Relaxed structures from a DFT study of COOH adsorbed on Ru(0001) precovered with 4.9 C2H5 per nm²

They can include metastable forms and reference structures, such as a clean host or a free molecule. Learned potentials proposed many of the starting structures, and made any amorphous part.

A slab (C11H26O2Ru64), relaxed in rev-vdW-DF2 with the first 32 atoms held:
103
Lattice="10.8425 0 0 -5.4212 9.3898 0 0 0 22.5" pbc="T T F"
Ru 0 1.565 6
Ru 2.711 1.565 6
Ru 5.421 1.565 6
Ru 8.132 1.565 6
Ru -1.355 3.912 6
Ru 1.355 3.912 6
Ru 4.066 3.912 6
Ru 6.777 3.912 6
Ru -2.711 6.26 6
Ru 0 6.26 6
Ru 2.711 6.26 6
Ru 5.421 6.26 6
Ru -4.066 8.607 6
Ru -1.355 8.607 6
Ru 1.355 8.607 6
Ru 4.066 8.607 6
Ru 1.355 0.783 8.138
Ru 4.066 0.783 8.138
Ru 6.777 0.783 8.138
Ru 9.487 0.783 8.138
Ru 0 3.13 8.138
Ru 2.711 3.13 8.138
Ru 5.421 3.13 8.138
Ru 8.132 3.13 8.138
Ru -1.355 5.477 8.138
Ru 1.355 5.477 8.138
Ru 4.066 5.477 8.138
Ru 6.777 5.477 8.138
Ru -2.711 7.825 8.138
Ru 0 7.825 8.138
Ru 2.711 7.825 8.138
Ru 5.421 7.825 8.138
Ru 0.019 6.256 10.239
Ru 2.719 1.54 10.261
Ru 8.144 1.548 10.265
Ru 0.023 1.551 10.251
Ru 5.421 1.558 10.267
Ru -1.345 3.908 10.263
Ru 1.353 3.927 10.266
Ru 4.082 3.908 10.259
Ru 6.795 3.906 10.273
Ru -2.717 6.266 10.271
Ru 2.7 6.264 10.269
Ru 5.436 6.262 10.293
Ru -4.055 8.605 10.26
Ru -1.373 8.616 10.269
Ru 1.375 8.594 10.276
Ru 4.062 8.592 10.28
Ru 6.744 0.794 12.333
Ru 9.528 0.782 12.313
Ru 0.015 3.101 12.321
Ru 2.704 3.139 12.293
Ru 5.429 3.13 12.309
Ru -1.33 5.493 12.302
Ru 4.061 5.487 12.298
Ru 0.007 7.798 12.3
Ru 5.443 7.824 12.331
Ru 1.345 0.799 12.37
Ru 4.132 0.788 12.387
Ru 8.12 3.157 12.376
Ru 1.43 5.423 12.368
Ru 6.794 5.457 12.357
Ru -2.62 7.798 12.382
Ru 2.773 7.835 12.399
C 0.256 1.512 14.103
C 2.393 4.669 14.144
C -1.441 7.079 14.072
H 6.402 0.773 14.237
C 5.256 0.969 14.247
H 0.011 2.649 14.184
H 2.646 3.539 14.191
H -1.256 5.943 14.204
H -0.362 7.476 14.209
H 10.063 1.039 14.258
C 7.782 3.85 14.251
O 7.09 4.894 14.45
H 3.398 5.128 14.369
H 5.398 8.032 14.405
H 5.187 3.206 14.467
C 3.161 8.041 14.518
H 4.929 0.106 14.847
H 2.962 9.09 14.798
C 5.06 2.257 15.048
H 2.374 7.442 15.001
C 4.537 7.622 15.019
H 8.722 2.467 15.108
H 4.684 6.533 15.057
H 0.559 4.335 15.3
C 1.004 1.244 15.422
H 1.983 1.743 15.415
O 8.241 3.27 15.395
C 1.508 4.885 15.386
H -3.158 6.996 15.406
C -2.172 7.477 15.367
H -2.309 8.566 15.415
H 4.038 2.302 15.451
H 1.253 5.946 15.513
H 1.183 0.171 15.556
H 5.775 2.345 15.885
H 4.759 8.019 16.029
H 0.438 1.611 16.298
H 2.019 4.551 16.308
H -1.604 7.158 16.26

A slab (C11H26O2Ru64), relaxed in rev-vdW-DF2 with the first 32 atoms held:
103
Lattice="10.8425 0 0 -5.4212 9.3898 0 0 0 22.5" pbc="T T F"
Ru 0 1.565 6
Ru 2.711 1.565 6
Ru 5.421 1.565 6
Ru 8.132 1.565 6
Ru -1.355 3.912 6
Ru 1.355 3.912 6
Ru 4.066 3.912 6
Ru 6.777 3.912 6
Ru -2.711 6.26 6
Ru 0 6.26 6
Ru 2.711 6.26 6
Ru 5.421 6.26 6
Ru -4.066 8.607 6
Ru -1.355 8.607 6
Ru 1.355 8.607 6
Ru 4.066 8.607 6
Ru 1.355 0.783 8.138
Ru 4.066 0.783 8.138
Ru 6.777 0.783 8.138
Ru 9.487 0.783 8.138
Ru 0 3.13 8.138
Ru 2.711 3.13 8.138
Ru 5.421 3.13 8.138
Ru 8.132 3.13 8.138
Ru -1.355 5.477 8.138
Ru 1.355 5.477 8.138
Ru 4.066 5.477 8.138
Ru 6.777 5.477 8.138
Ru -2.711 7.825 8.138
Ru 0 7.825 8.138
Ru 2.711 7.825 8.138
Ru 5.421 7.825 8.138
Ru 1.372 3.913 10.235
Ru 0.006 1.577 10.277
Ru 2.713 1.581 10.251
Ru 5.445 1.553 10.268
Ru 8.137 1.558 10.264
Ru -1.342 3.912 10.275
Ru 4.061 3.917 10.271
Ru 6.789 3.909 10.264
Ru 0.009 6.234 10.269
Ru 2.713 6.239 10.252
Ru -2.708 6.266 10.276
Ru 5.415 6.257 10.261
Ru -4.054 8.6 10.28
Ru -1.357 8.603 10.277
Ru 1.367 8.618 10.258
Ru 4.065 8.609 10.282
Ru 1.385 0.798 12.321
Ru 4.064 0.81 12.31
Ru 9.502 0.795 12.337
Ru 5.437 3.119 12.293
Ru 8.123 3.141 12.298
Ru -1.366 5.466 12.338
Ru 6.745 5.484 12.332
Ru 0.016 7.801 12.299
Ru 2.705 7.795 12.313
Ru 5.423 7.824 12.32
Ru 6.776 0.811 12.373
Ru -0.02 3.117 12.409
Ru 2.706 3.097 12.377
Ru 1.383 5.531 12.364
Ru 4.123 5.485 12.379
Ru -2.665 7.793 12.382
C 2.745 1.736 14.07
C 1.421 6.872 14.077
H 1.864 0.994 14.208
H 3.657 1.027 14.182
C 5.207 5.722 14.245
H 0.501 7.533 14.245
H 2.269 7.661 14.181
C -0.614 2.493 14.252
H 6.317 5.417 14.26
O 9.796 1.304 14.43
H -1.241 5.705 14.449
H 5.379 7.976 14.393
C 6.678 0.928 14.523
C -2.34 7.652 14.531
H 5.649 2.863 14.612
H -1.553 8.381 14.781
H 5.833 0.302 14.858
H 7.606 0.473 14.904
H 7.409 2.968 14.862
H 4.785 4.909 14.861
C 5.095 7.057 14.982
H -3.265 8.024 14.997
C 6.523 2.338 15.068
C -1.962 6.288 15.093
H -2.825 5.627 15.246
H 4.068 7.242 15.322
C 2.76 2.507 15.403
O -0.569 3.253 15.38
H 0.76 5.296 15.445
H 2.516 5.497 15.361
C 1.561 6.039 15.364
H 1.865 3.13 15.497
H 3.641 3.161 15.465
H 5.764 7.099 15.861
H -0.912 2.691 16.114
H -1.421 6.362 16.056
H 6.345 2.362 16.163
H 2.795 1.812 16.262
H 1.529 6.686 16.26

A slab (C11H26O2Ru64), relaxed in rev-vdW-DF2 with the first 32 atoms held:
103
Lattice="10.8425 0 0 -5.4212 9.3898 0 0 0 22.5" pbc="T T F"
Ru 0 1.565 6
Ru 2.711 1.565 6
Ru 5.421 1.565 6
Ru 8.132 1.565 6
Ru -1.355 3.912 6
Ru 1.355 3.912 6
Ru 4.066 3.912 6
Ru 6.777 3.912 6
Ru -2.711 6.26 6
Ru 0 6.26 6
Ru 2.711 6.26 6
Ru 5.421 6.26 6
Ru -4.066 8.607 6
Ru -1.355 8.607 6
Ru 1.355 8.607 6
Ru 4.066 8.607 6
Ru 1.355 0.783 8.138
Ru 4.066 0.783 8.138
Ru 6.777 0.783 8.138
Ru 9.487 0.783 8.138
Ru 0 3.13 8.138
Ru 2.711 3.13 8.138
Ru 5.421 3.13 8.138
Ru 8.132 3.13 8.138
Ru -1.355 5.477 8.138
Ru 1.355 5.477 8.138
Ru 4.066 5.477 8.138
Ru 6.777 5.477 8.138
Ru -2.711 7.825 8.138
Ru 0 7.825 8.138
Ru 2.711 7.825 8.138
Ru 5.421 7.825 8.138
Ru 5.413 1.548 10.248
Ru -0.004 6.243 10.24
Ru 8.141 1.547 10.28
Ru 0.003 1.571 10.278
Ru 2.711 1.561 10.274
Ru -1.335 3.917 10.262
Ru 1.35 3.918 10.269
Ru 4.068 3.924 10.281
Ru 6.764 3.906 10.259
Ru -2.684 6.257 10.258
Ru 2.725 6.263 10.267
Ru 5.409 6.26 10.275
Ru -4.048 8.596 10.264
Ru -1.374 8.596 10.263
Ru 1.376 8.605 10.267
Ru 4.062 8.598 10.268
Ru 1.382 0.744 12.336
Ru 6.757 0.777 12.325
Ru 9.472 0.772 12.343
Ru 2.698 3.129 12.316
Ru 5.396 3.098 12.304
Ru 8.138 3.145 12.292
Ru 1.334 5.47 12.319
Ru 6.791 5.497 12.3
Ru -0.012 7.8 12.307
Ru 5.398 7.809 12.318
Ru 4.13 0.805 12.355
Ru -0.008 3.075 12.427
Ru -1.436 5.438 12.373
Ru 4.061 5.428 12.394
Ru 2.617 7.772 12.373
Ru -2.768 7.87 12.383
C 5.319 1.41 14.09
C -2.603 4.85 14.103
C 1.407 7.226 14.091
H 6.435 1.067 14.179
H 5.438 2.54 14.242
H 7.154 5.227 14.206
H 0.285 7.568 14.159
C -3.566 8.717 14.233
H 1.678 0.463 14.284
C -0.327 2.299 14.274
H 8.108 3.729 14.287
H 1.283 6.108 14.289
H 5.144 7.943 14.311
O 9.789 1.26 14.439
H 2.945 3.146 14.485
C 4.161 5.01 14.518
H 5.169 4.625 14.752
C 6.1 8.031 14.919
H -2.657 8.645 14.852
H 4.103 6 14.995
C 3.109 4.077 15.097
H 2.12 4.541 15.194
H -1.878 6.512 15.314
H 6.355 7.017 15.252
H 2.117 8.915 15.293
C 4.737 0.917 15.426
O 0.178 2.822 15.423
H -0.864 5.051 15.416
C -1.898 5.413 15.353
C 2.012 7.824 15.375
H -0.671 9.208 15.469
H 3.698 1.251 15.553
H 3.014 7.416 15.565
H 5.737 8.613 15.787
H 3.392 3.689 16.096
H -0.157 2.259 16.16
H 5.322 1.295 16.284
H -2.422 5.111 16.279
H 1.387 7.596 16.258

A slab (C11H26O2Ru64), relaxed in rev-vdW-DF2 with the first 32 atoms held:
103
Lattice="10.8425 0 0 -5.4212 9.3898 0 0 0 22.5" pbc="T T F"
Ru 0 1.565 6
Ru 2.711 1.565 6
Ru 5.421 1.565 6
Ru 8.132 1.565 6
Ru -1.355 3.912 6
Ru 1.355 3.912 6
Ru 4.066 3.912 6
Ru 6.777 3.912 6
Ru -2.711 6.26 6
Ru 0 6.26 6
Ru 2.711 6.26 6
Ru 5.421 6.26 6
Ru -4.066 8.607 6
Ru -1.355 8.607 6
Ru 1.355 8.607 6
Ru 4.066 8.607 6
Ru 1.355 0.783 8.138
Ru 4.066 0.783 8.138
Ru 6.777 0.783 8.138
Ru 9.487 0.783 8.138
Ru 0 3.13 8.138
Ru 2.711 3.13 8.138
Ru 5.421 3.13 8.138
Ru 8.132 3.13 8.138
Ru -1.355 5.477 8.138
Ru 1.355 5.477 8.138
Ru 4.066 5.477 8.138
Ru 6.777 5.477 8.138
Ru -2.711 7.825 8.138
Ru 0 7.825 8.138
Ru 2.711 7.825 8.138
Ru 5.421 7.825 8.138
Ru -1.349 3.907 10.248
Ru -2.727 6.251 10.249
Ru 5.42 6.252 10.238
Ru -0.006 1.572 10.265
Ru 2.736 1.572 10.28
Ru 5.404 1.56 10.273
Ru 8.149 1.571 10.267
Ru 1.374 3.909 10.254
Ru 4.07 3.91 10.267
Ru 6.79 3.915 10.266
Ru 0.013 6.246 10.27
Ru 2.721 6.242 10.267
Ru -4.063 8.595 10.267
Ru -1.352 8.633 10.287
Ru 1.347 8.611 10.262
Ru 4.083 8.607 10.275
Ru 9.518 0.748 12.339
Ru 1.376 0.78 12.299
Ru 6.796 0.804 12.31
Ru -0.009 3.138 12.328
Ru 8.077 3.083 12.346
Ru 5.419 3.171 12.343
Ru -1.411 5.45 12.298
Ru 4.092 5.493 12.312
Ru -2.714 7.792 12.312
Ru -0.004 7.783 12.309
Ru 2.711 7.815 12.298
Ru 4.087 0.779 12.441
Ru 2.671 3.187 12.418
Ru 6.782 5.529 12.368
Ru 1.364 5.561 12.382
Ru 5.398 7.883 12.37
C 7.103 2.404 14.118
C -2.993 6.192 14.128
H 9.661 0.45 14.25
H 6.814 1.293 14.21
C 1.751 3.568 14.199
C 0.883 6.639 14.235
H -2.679 7.293 14.226
H 0.008 7.383 14.244
C 5.073 9.038 14.209
H 1.596 0.825 14.313
H 6.107 2.924 14.309
H -2.008 5.65 14.315
O 0.52 3.303 14.409
H 2.511 8.128 14.425
C 4.311 0.409 14.6
H 5.339 0.029 14.715
H 0.441 5.807 14.809
H 4.599 8.253 14.822
H -1.762 8.935 14.808
C 0.858 0.235 14.933
H 3.324 4.188 15
C 2.021 7.302 15.004
O 2.395 4.053 15.292
H 2.797 6.577 15.285
H 6.092 6.621 15.337
H 8.824 1.929 15.37
C 7.984 2.637 15.361
H 8.427 3.641 15.377
H 6.588 4.929 15.411
C 6.967 5.958 15.371
H -3.957 8.831 15.392
H 4.632 2.383 15.52
H 0.562 0.962 15.709
C 4.061 1.456 15.679
H 3.006 1.738 15.758
H 1.662 7.806 15.923
H 7.405 2.497 16.291
H -3.318 6.154 16.305
H 4.366 1.058 16.666

A slab (C10H25Ru64), relaxed in rev-vdW-DF2 with the first 32 atoms held:
99
Lattice="10.8425 0 0 -5.4212 9.3898 0 0 0 22.5" pbc="T T F"
Ru 0 1.565 6
Ru 2.711 1.565 6
Ru 5.421 1.565 6
Ru 8.132 1.565 6
Ru -1.355 3.912 6
Ru 1.355 3.912 6
Ru 4.066 3.912 6
Ru 6.777 3.912 6
Ru -2.711 6.26 6
Ru 0 6.26 6
Ru 2.711 6.26 6
Ru 5.421 6.26 6
Ru -4.066 8.607 6
Ru -1.355 8.607 6
Ru 1.355 8.607 6
Ru 4.066 8.607 6
Ru 1.355 0.783 8.138
Ru 4.066 0.783 8.138
Ru 6.777 0.783 8.138
Ru 9.487 0.783 8.138
Ru 0 3.13 8.138
Ru 2.711 3.13 8.138
Ru 5.421 3.13 8.138
Ru 8.132 3.13 8.138
Ru -1.355 5.477 8.138
Ru 1.355 5.477 8.138
Ru 4.066 5.477 8.138
Ru 6.777 5.477 8.138
Ru -2.711 7.825 8.138
Ru 0 7.825 8.138
Ru 2.711 7.825 8.138
Ru 5.421 7.825 8.138
Ru 0.016 6.252 10.235
Ru 2.722 1.54 10.262
Ru 0.027 1.552 10.252
Ru 5.417 1.558 10.266
Ru 8.138 1.558 10.274
Ru -1.349 3.906 10.269
Ru 1.35 3.927 10.266
Ru 4.084 3.905 10.258
Ru 6.797 3.91 10.274
Ru -2.711 6.261 10.273
Ru 2.701 6.263 10.262
Ru 5.436 6.257 10.279
Ru -4.056 8.604 10.258
Ru -1.368 8.618 10.272
Ru 1.378 8.594 10.278
Ru 4.062 8.591 10.28
Ru 6.746 0.807 12.336
Ru 9.528 0.784 12.315
Ru 0.005 3.099 12.329
Ru 2.709 3.139 12.295
Ru 8.126 3.143 12.309
Ru 5.473 3.155 12.328
Ru -1.369 5.471 12.329
Ru 4.076 5.488 12.31
Ru 6.789 5.459 12.325
Ru 0.006 7.79 12.305
Ru 5.455 7.801 12.333
Ru 1.34 0.796 12.373
Ru 4.136 0.802 12.396
Ru 1.436 5.429 12.368
Ru -2.636 7.779 12.386
Ru 2.769 7.84 12.405
C 0.245 1.523 14.107
C 2.448 4.67 14.117
C -1.469 7.029 14.074
H 6.376 0.686 14.246
H 0.002 2.66 14.195
H 2.693 3.533 14.17
H -1.275 5.886 14.201
H -0.401 7.441 14.228
C 5.257 0.978 14.258
H 10.052 1.08 14.285
H 3.469 5.12 14.318
H 5.439 3.207 14.481
H 5.271 8.015 14.541
C 3.057 8.145 14.53
H 2.903 9.215 14.747
H 4.857 0.143 14.856
H 2.207 7.619 14.994
C 5.176 2.279 15.058
C 4.378 7.691 15.141
H 4.461 6.6 15.237
H 0.648 4.369 15.325
C 1.026 1.244 15.404
H 2.024 1.702 15.365
C 1.612 4.894 15.391
H -3.214 6.897 15.371
C -2.229 7.386 15.365
H -2.389 8.47 15.438
H 1.163 0.165 15.545
H 4.162 2.439 15.451
H 1.395 5.961 15.537
H 5.887 2.283 15.905
H 4.546 8.13 16.144
H 0.494 1.64 16.289
H 2.142 4.534 16.291
H -1.672 7.057 16.262
